First-principles data

Within PBEsol on HSE06 geometries, the C(B)-Mg(B) associate in boron nitride (BN) (F-43m) (charge -1, spin 1/2, about C1 symmetry, nucleus: N with 1 C at 1.40 Å, 2 B at 1.50 to 1.54 Å and 1 Mg at 1.84 Å, 1.4 Å from the atom with the most spin) (remark: this charge is never the stable one) is found to have an isotropic ¹⁴N hyperfine coupling a of -4.90 MHz, an axial ¹⁴N hyperfine coupling b (A∥ = a + 2b) of 1.05 MHz, a quadrupole coupling eQVzz/h of ¹⁴N of -4.19 MHz and a net spin on the atom (in its Voronoi cell) of 0.019 electrons.

The Ca(Al)-Ge(Al) associate in wurtzite aluminum nitride (charge -1, spin 1/2, about C1 symmetry, nucleus: N with 3 Al at 1.86 to 1.87 Å and 1 Ge at 1.97 Å, 1.97 Å from the atom with the most spin) was studied in r2SCAN on HSE06 geometries (remark: this charge is never the stable one; in a test radical the isotropic part was over 25% off the all-electron value), where its isotropic ¹⁴N hyperfine coupling a equals 73.1 MHz and its axial ¹⁴N hyperfine coupling b (A∥ = a + 2b) equals 7.22 MHz.

Within HSE06, the Sc(Ga)-Zn(Ga) associate in wurtzite gallium(III) nitride (P63mc) (charge 0, spin 1/2, about Cs symmetry, nucleus: N with 2 Ga at 1.91 Å, 1 Zn at 1.97 Å and 1 Sc at 2.06 Å, 3.25 Å from the atom with the most spin) is found to have an isotropic ¹⁴N hyperfine coupling a of 3.43 MHz, an axial ¹⁴N hyperfine coupling b (A∥ = a + 2b) of 4.69 MHz, a quadrupole coupling eQVzz/h of ¹⁴N of -1.28 MHz, a field-gradient asymmetry η of 0.31, a net spin on the atom (in its Voronoi cell) of 0.088 electrons and a net s spin on the atom (in its PAW sphere) of 0.002 electrons.

Within DD-PBE0 on HSE06 geometries, Al on C's site next to N on C's site in C (Fd-3m) (charge -1, spin 1/2, about Cs symmetry, nucleus: N with 2 C at 1.41 Å and 1 Al at 1.71 Å, part of the defect, 1.99 Å from the atom with the most spin) is found to have an isotropic ¹⁴N hyperfine coupling a of 111 MHz, an axial ¹⁴N hyperfine coupling b (A∥ = a + 2b) of 11.3 MHz, a quadrupole coupling eQVzz/h of ¹⁴N of 4.51 MHz and a net spin on the atom (in its Voronoi cell) of 0.208 electrons.

Vanadium replacing Si in β-silicon nitride (P63/m) (charge -1, spin 1, about Cs symmetry, nucleus: N with 2 Si at 1.68 Å and 1 V at 1.88 Å, 1.88 Å from the atom with the most spin) was studied in DD-PBE0 on HSE06 geometries, where its isotropic ¹⁴N hyperfine coupling a equals -4.15 MHz, its axial ¹⁴N hyperfine coupling b (A∥ = a + 2b) equals 0.24 MHz, its quadrupole coupling eQVzz/h of ¹⁴N equals 1.30 MHz and its net spin on the atom (in its Voronoi cell) equals 0.009 electrons.

Within DD-PBE0 on HSE06 geometries, the N(O)-Va(O) associate in A-lanthana (charge 0, spin 1/2, on the O site with 6 La at a mean 2.73 Å and the O site with 4 La at a mean 2.39 Å, about Cs symmetry, nucleus: N with 4 La at 2.33 to 2.41 Å, part of the defect, 4.62 Å from the atom with the most spin) is found to have an isotropic ¹⁴N hyperfine coupling a of 0.86 MHz, an axial ¹⁴N hyperfine coupling b (A∥ = a + 2b) of 0.32 MHz, a quadrupole coupling eQVzz/h of ¹⁴N of 0.82 MHz and a net spin on the atom (in its Voronoi cell) of 0.026 electrons.

Within DD-PBE0 on HSE06 geometries, Li on Mg's site next to N on O's site in MgO (Fm-3m) (charge 0, spin 1, about C2v symmetry, nucleus: N with 5 Mg at 2.19 to 2.25 Å and 1 Li at 2.28 Å, part of the defect and with the most spin) is found to have an isotropic ¹⁴N hyperfine coupling a of 12.0 MHz, an axial ¹⁴N hyperfine coupling b (A∥ = a + 2b) of -19.8 MHz, a quadrupole coupling eQVzz/h of ¹⁴N of -7.63 MHz and a net spin on the atom (in its Voronoi cell) of 1.624 electrons.

Ag on Zn's site next to N on O's site in wurtzite ZnO (P63mc) (charge +2, spin 1, about Cs symmetry, nucleus: N with 1 O at 1.26 Å, 1 Zn at 2.05 Å and 1 Ag at 2.13 Å, part of the defect and with the most spin) was studied in r2SCAN on HSE06 geometries (remark: in a test radical the isotropic part was over 25% off the all-electron value), where its isotropic ¹⁴N hyperfine coupling a equals 35.4 MHz and its axial ¹⁴N hyperfine coupling b (A∥ = a + 2b) equals -15.8 MHz.

Within HSE06, the N(O)-H(i) associate in theta-aluminum oxide (charge -1, spin 1/2, on the O site with 3 Al at a mean 1.83 Å, about Cs symmetry, nucleus: N with 1 H at 1.09 Å and 3 Al at 1.80 to 1.91 Å, part of the defect, 1.09 Å from the atom with the most spin) (remark: this charge is never the stable one) is found to have an isotropic ¹⁴N hyperfine coupling a of 51.1 MHz, an axial ¹⁴N hyperfine coupling b (A∥ = a + 2b) of 6.46 MHz, a quadrupole coupling eQVzz/h of ¹⁴N of 1.70 MHz, a field-gradient asymmetry η of 0.07, a net spin on the atom (in its Voronoi cell) of 0.125 electrons and a net s spin on the atom (in its PAW sphere) of 0.017 electrons.